Calculated properties

* K2HF (R-3m), neutral Cu interstitial, 52-atom cell: r2SCAN largest host-atom relaxation distance 1.122 Å
* PbGe2Br6, neutral vacant Br site (next to 3 Ge) in a sheet, 27-atom cell: PBEsol (remark: doubtful) total magnetization of the cell 0.500 Bohr magnetons, largest local magnetic moment (spin contribution) 0.114 Bohr magnetons